Calculated properties

Cs2SeF4Cl2 in No. 87 by DFT-PBEsol => lattice constant a 7.239 Å, lattice constant c 9.765 Å, density 3.191 g/cm³, mean distance to the nearest neighbour 2.280 Å, shortest distance between two atoms 1.930 Å
Al4Co2Ru3Ta in No. 38 by DFT-PBEsol => lattice constant a 3.033 Å, lattice constant b 4.179 Å, lattice constant c 20.60 Å
NbMo3N4 in P3m1, C substituting for N (site 4 of 8), 12.5% C by DFT-r2SCAN => lattice constant a 2.881 Å, lattice constant c 22.91 Å, mean distance from the doped site to its 6 nearest neighbours 2.211 Å, change in volume per atom 0.985 %
HfTi4Te10 in P-3m1 by r2SCAN+D3(BJ) => lattice constant a 3.819 Å, lattice constant c 32.83 Å